formula & space group & case & theory & result \\
\hline
Mg3Hg2STe4 & R3m & - & vdW-DF3-opt2 & cell volume per atom 32 Å³/atom \\
Ti12CO3N2 & Cmm2 & - & r²SCAN & maximum distance from Ti to its first-shell neighbors 2.110 Å \\
Ag2ZnGeSSe3 & Cm, #8 & - & PET-OMAD-S+D3(BJ) (machine-learned potential) & cell volume per atom 23 Å³/atom \\
C2GeSi & R3m, #160 & external pressure of 4 GPa & r²SCAN+rVV10 & density of states N(E) averaged over approximately E_F ± 0.2 eV 0.221 states/eV per atom \\